Simulation summary

- NbMo3Ga2C2 (#156): r²SCAN average imaginary part of the interband relative permittivity (800–2500 nm) 34